Q: What does vdW-DF-C09 give for 1T-TaTe2 (P-3m1)?
A: The frequency of the lowest Γ-point optical mode (negative values denote imaginary frequencies) is 115.0 cm^-1.

Task: estimate the PBEsol result for ScCoRhSi2 (I-4m2).
Answer: frequency of the lowest Γ-point optical mode (negative values denote imaginary frequencies) 167.1 cm^-1

Q: What does HSE06 give for Na3TeO3F3 (R3)?
A: The frequency of the lowest Γ-point optical mode (negative values denote imaginary frequencies) is 125.0 cm^-1.

Q: What does PET-OMat-S (machine-learned potential) give for GeSi6C (R3m) (+2.4% axial strain along [1-100] at fixed cross-section)?
A: The frequency of the lowest Γ-point optical mode (negative values denote imaginary frequencies) is 86.97 cm^-1.

Q: What does HSE03 give for MgLaRhGe2 (I-4m2)?
A: The frequency of the lowest Γ-point optical mode (negative values denote imaginary frequencies) is 101.6 cm^-1.

Task: estimate the PBEsol result for In2O3 (R-3) (shear strain of +0.75% between the [11-20] and [1-100] directions).
Answer: frequency of the lowest Γ-point optical mode (negative values denote imaginary frequencies) 107.7 cm^-1

Q: What does r²SCAN give for Lu2C3N6 (R32) (+1.5% isotropic strain within the (10-10) plane)?
A: The frequency of the lowest Γ-point optical mode (negative values denote imaginary frequencies) is 86.96 cm^-1, the orientationally averaged electronic relative permittivity ε_r,∞ is 3.671 and the directionally averaged long-wavelength refractive index is 1.916.

Q: What does HSE06 give for Li2PtSn (F-43m)?
A: The frequency of the lowest Γ-point optical mode (negative values denote imaginary frequencies) is 134.3 cm^-1.

Task: estimate the HSE06 result for BaCuSn3 (I4mm).
Answer: frequency of the lowest Γ-point optical mode (negative values denote imaginary frequencies) 65.16 cm^-1

Q: What does MACE-MPA-0 (machine-learned potential) give for TiPt2 (Cmcm)?
A: The frequency of the lowest Γ-point optical mode (negative values denote imaginary frequencies) is 64.00 cm^-1.

Task: estimate the r²SCAN result for In2SnBi2 (C2/m) (-0.5% isotropic strain within the (100) plane).
Answer: frequency of the lowest Γ-point optical mode (negative values denote imaginary frequencies) 14.86 cm^-1

Q: What does PBEsol give for HfMoGe4 (C2/m)?
A: The frequency of the lowest Γ-point optical mode (negative values denote imaginary frequencies) is 127.3 cm^-1.